Calculated properties

ScInSe2O6F2 (Pm, #6) / r2SCAN meta-GGA / average nearest-neighbor distance at the 7-coordinate In site: 2.183 Å
In4Si3GeO14 (Pm, #6) / r2SCAN meta-GGA / average nearest-neighbor distance at the 7-coordinate In site: 2.275 Å